crystal & system & functional & remark & oxygen-17 quadrupolar coupling C_Q [MHz] \\
\hline
a-In–Ga–Zn–O with cation ratio In:Ga:Zn = 2:1:2 & O atom (bonded to 2 In and 2 Zn at 1.87 to 2.17 Å), quenched, defect-free, sample ID 5 & LAK on r2SCAN geometries & such values missed their lab check; a learned potential made the glass & -2.14 \\